Computed values

## C (space group Fd-3m), Mg on C's site next to interstitial H, charge 0, spin 1/2, about Cs symmetry, nucleus: C with 4 C at 1.50 to 1.55 Å, 2.33 Å from the atom with the most spin, mean of 2 alike
r2SCAN on HSE06 geometries results
Voronoi atomic spin population ρ: 0.020 electrons

## amorphous Ga-Zn oxide (Ga:Zn = 5:1), Ga atom (bonded to 5 O; to 4 O without the defect; 3.10 Å from the defect) at an O vacancy with one H 2.9 Å away (charge -1; as H on metal; the missing O was bonded to 3 Ga; the metals nearest to the vacant site are Ga at 1.6 Å, Ga at 1.6 Å, Ga at 2.1 Å, Ga at 3.4 Å and Ga at 3.4 Å)
LAK on r2SCAN geometries results
remark: such values missed their lab check; a learned potential made the glass; metals trap two of the electrons
quadrupole interaction constant C_Q of the ⁷¹Ga nucleus: -13.2 MHz

## AlSc (space group Pm-3m), lanthanum diffusion via vacancies, solute La substituted for Al plus an Al vacancy as the starting pair, whose minimum-energy configuration has La on the Sc site, rich conditions bounded by the pure elements or by vacancies forming spontaneously, ignoring competing phases
r2SCAN results
remark: this method missed its lab check; the whole cell distorts, so it may depend on the cell's size; may not be converged with the cell's size; an upper bound; diffusion in real samples may be far faster
activation energy of diffusion with equilibrium vacancies, Sc-rich: 2.44 eV
activation energy of diffusion with equilibrium vacancies, Al-rich: 3.42 eV

## tetragonal GeO2, Hg(Ge), charge +1, spin 1/2, about D2h symmetry, nucleus: O with 3 Ge at 1.86 to 1.89 Å, 4.38 Å from the atom with the most spin, mean of 2 alike
PBEsol on HSE06 geometries results
isotropic hyperfine interaction with the oxygen-17 nucleus: -15.0 MHz
anisotropic part b of the ¹⁷O hyperfine interaction (A∥ = a_iso + 2b): -7.32 MHz
quadrupolar coupling constant χ of oxygen-17: 7.94 MHz
Voronoi atomic spin population ρ: 0.042 electrons

## a-SiO2 terminated by OH at an areal density of 4.1 nm⁻², band of the Si-O stretch of OH bonded to Hf and Si (one mode per cell) at the reacting site before the step O-H* + O-HfI3* → (O)2HfI2* + HI (earlier: HfI4 binds at O-H and loses I as HI), 1.5 nm² surface cell
PBEsol results
remark: such values missed their lab check in r2SCAN+rVV10; one small patch, and a learned potential made the glass
harmonic wavenumber: 841 cm^-1

## Ta2C (space group P-3m1), lanthanum diffusion via vacancies, Ta-substitutional, in a pair with V_Ta, rich limits at Δμi = 0 or zero vacancy formation energy, whichever is reached first, without other compounds
RPBE on r2SCAN geometries results
remark: the same calculation in r2SCAN missed its lab check; diffusion in real samples may be far faster
activation energy of diffusion with equilibrium vacancies, Ta-rich: 7.23 eV
activation energy of diffusion with equilibrium vacancies, C-rich: 6.24 eV

## H/Ge(111) at a coverage of one H on every top-layer Ge atom, etch step (*Ge)GeCl3 + Cl2(g) → *GeCl + GeCl4(g) (Cl2 breaking the last Ge-Ge back bond; once the site has reacted with 2 HCl), cell area 1.25 nm²
r2SCAN+rVV10 results
remark: may include the relief of strain in an etched pit
ΔZPE of reaction (isolated reactants to isolated products): 0.02 eV

## amorphous indium gallium oxide with an atomic In:Ga ratio of 3:1, O atom (bonded to 3 In and 1 Ga; 3.34 Å from the defect) at interstitial H (charge -1; as a hydroxyl; nearest metals In at 2.5 Å, In at 2.6 Å, In at 2.8 Å, In at 3.0 Å and In at 3.3 Å)
LAK on r2SCAN geometries results
remark: such values missed their lab check; a learned potential made the glass; it may ionize in a larger cell; metals trap two of the electrons, and in HSE06 such forms are almost never as stable as charge +1
¹⁷O NMR quadrupolar coupling parameter C_Q: -2.85 MHz

## bixbyite In2O3, N(O)-Zn(In) pair, charge +3, C1 symmetry, local vibrational mode: the 3rd highest of 3
RPBE at r2SCAN's lattice results
remark: its lab check passed, but had no case like this
harmonic wavenumber: 645 cm^-1

## amorphous In-Ga-Zn oxide (In:Ga:Zn = 2:1:2), Zn atom (bonded to 4 O; 3.67 Å from the defect) at interstitial H (charge -1; as H on metal; nearest metals Zn at 1.7 Å, Ga at 2.0 Å, Zn at 2.0 Å, Ga at 3.1 Å and Zn at 3.2 Å)
HSE06 on r2SCAN geometries results
remark: such values missed their lab check; a learned potential made the glass; usually not the lowest form at this charge; the sign means little, as η is near 1
⁶⁷Zn quadrupole coupling constant (C_Q): -17.7 MHz

## TaN (space group P-62m), Sc migration by the vacancy mechanism, on Ta's site, paired with a vacancy of Ta
PBEsol on r2SCAN geometries results
remark: the same calculation in r2SCAN missed its lab check; may not be converged with the cell's size
extrinsic diffusion activation energy (fixed vacancy concentration): 4.31 eV

## W2N (space group I41/amd), Bi(N)
r2SCAN results
QTAIM atomic charge q(Bi): -0.56 e
atomic magnetic moment of bismuth: 0 Bohr magnetons
relaxation volume: 28.5 Å^3
minimum Bi-W distance: 2.47 Å
minimum Bi-N distance: 2.86 Å

## a-InGaZnO (In:Ga:Zn = 1:1:4), O atom (bonded to 1 Ga and 3 Zn at 1.89 to 2.00 Å), melt-quench model no. 6, without defects
LAK on r2SCAN geometries results
remark: such values missed their lab check; a learned potential made the glass
¹⁷O NMR quadrupolar coupling parameter C_Q: -2.31 MHz

## a-InGaZnO (In:Ga:Zn = 3:2:1), O atom (bonded to 2 In and 1 Ga; 3.97 Å from the defect) at interstitial H (charge +1; as a hydroxyl; nearest metals Ga at 2.2 Å, Ga at 2.4 Å, Zn at 2.5 Å, In at 3.0 Å and In at 3.0 Å)
LAK on r2SCAN geometries results
remark: such values missed their lab check; a learned potential made the glass
¹⁷O NMR quadrupolar coupling parameter C_Q: 4.87 MHz

## alpha-Al2O3 (space group R-3c), C(O)-Si(Al) pair, most stable geometry for each charge state
HSE06 results
remark: the supercell may bias an open shell's anisotropy; not checked against measurements
hydrostatic strain-induced shift in formation energy for charge state q = 0 at ΔV/V = -1.5%: 66 meV
hydrostatic strain-induced shift in formation energy for charge state q = 0 at ΔV/V = +1.5%: -66 meV
E_form(ε_biax = -2%) − E_form(ε_biax = 0), (001) plane, q = 0: 153 meV
E_form(ε_biax = +2%) − E_form(ε_biax = 0), (001) plane, q = 0: -159 meV
E_form(ε = -1%) − E_form(ε = 0), uniaxial σ ∥ [100], q = 0, lowest-energy orientation: 20 meV
E_form(ε = +1%) − E_form(ε = 0), uniaxial σ ∥ [100], q = 0, lowest-energy orientation: -40 meV

## Mo (space group Im-3m), platinum impurity atom on the (110) facet, Pt atom adsorbed at the step, Pt–Pt spacing 8.1 Å along it, steps running along [1-11] between 11.5 Å terraces on non-reconstructed vicinal (5 4 -1)
PBEsol results
remark: converged only to about 0.04 eV
ΔΦ relative to the clean surface: 0.09 eV

## SiH3SiH2SiH2 adsorbed on Si-terminated IrSi(011) (axes b < a < c) precovered with 4.4 PF3 per nm², 1.57 nm² cell
r2SCAN+rVV10//rev-vdW-DF2 results
remark: the same calculation in rev-vdW-DF2 missed its lab check on clean surfaces; an adsorbate has partly split; an adsorbed state may be short-lived
shift in adsorption energy vs. the clean surface (positive if weaker): 1.48 eV

## β-Si3N4(0001) with NH2 and NH coverages of 6.0 and 6.0 nm⁻², band of the antisymmetric C-H stretch of CH3 bonded to C (4 modes per cell) at the reacting site before the step N-Hf(NH2)(NEtMe)2* + NH3 → N-Hf(NH2)2(NEtMe)* + HNEtMe (earlier: Hf(NEtMe)4 binds at N-H and loses NEtMe as HNEtMe, then NH3 replaces the grafted group's NEtMe with NH2, releasing HNEtMe), 1.5 nm² surface cell
rev-vdW-DF2 results
remark: such values missed their lab check in r2SCAN+rVV10
ω_harm (intensity-weighted mean): 2994 cm^-1

## amorphous indium zinc oxide with an atomic In:Zn ratio of 5:1, In atom (bonded to 5 O at 2.05 to 2.42 Å), melt-quench model no. 7, without defects
LAK on r2SCAN geometries results
remark: such values missed their lab check, which had only other elements; a learned potential made the glass
indium-115 quadrupolar coupling C_Q: -230 MHz

## rock-salt ZrN (space group Fm-3m), Pd(Zr)
r2SCAN results
remark: not checked against measurements
relaxation volume: 2.6 Å^3
min. slope of formation energy vs. (001) in-plane biaxial tensile strain across orientational variants of the defect: -89 meV/%
upper bound over defect orientations of the formation energy change per unit tensile biaxial strain in the (001) plane: -56 meV/%
dE_f/dε for uniaxial stress ∥ [100] (ε > 0 in tension, min. over orientations): -37 meV/%
rate of change of the formation energy with uniaxial-stress tensile strain along [100], highest value over orientations: -9 meV/%

## BN (space group F-43m), Mn(B), charge +1, spin 1/2, about D2d symmetry, nucleus: Mn with 4 N at 1.75 Å, part of the defect and with the most spin
PBEsol on HSE06 geometries results
remark: not checked against measurements; not a gapped ground state in this method
⁵⁵Mn NQCC (eQV_zz/h): 45.4 MHz

## amorphous indium gallium oxide with an atomic In:Ga ratio of 1:2, O atom (neighbours Ga at 1.87 Å (which has 4 O), In at 2.06 Å (7 O), In at 2.18 Å (6 O); 3.84 Å from the defect) at an O vacancy (charge 0; the missing O was bonded to 1 In and 2 Ga; nearest metals Ga at 1.5 Å, In at 1.5 Å, Ga at 2.5 Å, Ga at 3.3 Å and In at 3.4 Å), 1 eV broadening, energies calibrated against the measured ZnO peak
r2SCAN with a full core hole results
remark: such values missed their lab check; a learned potential made the glass
onset energy of the oxygen K-edge NEXAFS spectrum at the 0.25 Mb level: 532.39 eV
spectral centroid Ec of the oxygen K-edge absorption in the range 528 to 548 eV: 538.25 eV
O K-edge XANES peak energy (peak 1 of 2): 534.0 eV
absorption peak position E_peak at the O K edge (peak 2 of 2): 536.6 eV

## monoclinic Ga2O3, Be(Ga)-Va(O) pair, most stable geometry for each charge state
DD-r2SCAN results
remark: not checked against measurements
ΔV_rel (q = -1, EF = EV): -2.5 Å^3
relaxation volume of the defect with charge -1, electron chemical potential at the CBM: -9.7 Å^3
formation energy shift per percent of tensile biaxial (001) strain, q = -1, at EF = EV: 78 meV/%
strain sensitivity of the charged-state formation energy at the VBM, q = -1, uniaxial tensile stress along [100], signed per unit tensile strain: -75 meV/%

## amorphous In-Ga-Zn oxide (In:Ga:Zn = 1:4:1), O atom (bonded to 3 Ga at 1.84 to 2.01 Å), defect-free, quenched sample 3
LAK on r2SCAN geometries results
remark: such values missed their lab check; a learned potential made the glass; the sign means little, as η is near 1
¹⁷O NMR quadrupolar coupling parameter C_Q: -3.23 MHz